Simulation summary

| Formula | Space group | Case | Theory | Result |
|---|---|---|---|---|
| Mg19Sn2In3 | P1 | middle pair | DFT-HSE06 | density of electronic states g(E) within roughly 0.4 eV on either side of the Fermi level 0.384 states/eV per atom |
| MoWFe6Si4 | I4/mmm | - | AM05 | density of electronic states g(E) within roughly 0.4 eV on either side of the Fermi level 0.637 states/eV per atom |
| Ag4 Sr1 Zn1 | No. 187 | - | DFT-r2SCAN | density of electronic states g(E) within roughly 0.4 eV on either side of the Fermi level 0.382 states/eV per atom |
| cubic Laves phase TiCr₂ | - | Rh-on-Ti substitution (Rh_Ti), 1-in-8 replacement | DFT (LDA) | density of electronic states g(E) within roughly 0.4 eV on either side of the Fermi level 0.920 states/eV per atom |
| Zn2Au10Ga9Sb9 | P31m | close pair | DFT-HSE06 | density of electronic states g(E) within roughly 0.4 eV on either side of the Fermi level 0.310 states/eV per atom |
| TaCrGaC | P-3m1 | Se substituting for C (next to 6 Cr), 1 in 8 | SOGGA | density of electronic states g(E) within roughly 0.4 eV on either side of the Fermi level 0.694 states/eV per atom |
| Al4 Cu3 Mn1 | No. 123 | - | r²SCAN+rVV10 | density of electronic states g(E) within roughly 0.4 eV on either side of the Fermi level 0.273 states/eV per atom; spin polarization around the Fermi energy -16.79 %; highest spin magnetic moment among all atomic sites 3.077 Bohr magnetons |
| Ge2 Nb5 Sb1 | No. 69 | - | r²SCAN+SOC | density of electronic states g(E) within roughly 0.4 eV on either side of the Fermi level 0.534 states/eV per atom |
| Sb2 Ti6 V1 | No. 189 | neutral Ti monovacancy (v_Ti) (13-fold site), 27 atoms/cell | DFT-PBEsol | density of electronic states g(E) within roughly 0.4 eV on either side of the Fermi level 1.065 states/eV per atom |
| Ba1 Ca1 Sn2 Zn2 | No. 8 | - | BEEF-vdW | density of electronic states g(E) within roughly 0.4 eV on either side of the Fermi level 0.269 states/eV per atom |
| Ni2Ge | P63/mmc | Ta substituting for Ge, 25% Ta | DFT-PBEsol | density of electronic states g(E) within roughly 0.4 eV on either side of the Fermi level 0.651 states/eV per atom |
| Al1 In1 Sc1 Y1 | No. 216 | neutral Sc monovacancy (V_Sc), 32 atoms/cell | DFT-HSE06 | density of electronic states g(E) within roughly 0.4 eV on either side of the Fermi level 0.397 states/eV per atom |
| beta-NiAl | - | Hf-on-Al substitution (Hf_Al), dopant: Hf, 12.5% | WC | density of electronic states g(E) within roughly 0.4 eV on either side of the Fermi level 0.490 states/eV per atom |
| Hf3AlN2 | P63/mmc | - | rMS-RPBEl | density of electronic states g(E) within roughly 0.4 eV on either side of the Fermi level 0.355 states/eV per atom |
| Hf1 S2 Sn1 Te2 | No. 164 | neutral S monovacancy (V_S), 24 atoms/cell | optB88-vdW | density of electronic states g(E) within roughly 0.4 eV on either side of the Fermi level 0.271 states/eV per atom |
| Au3Cu5 | Cmmm | neutral Cu-on-Au antisite (next to 4 Au and 8 Cu), 32-atom cell | r²SCAN+SOC | density of electronic states g(E) within roughly 0.4 eV on either side of the Fermi level 0.273 states/eV per atom |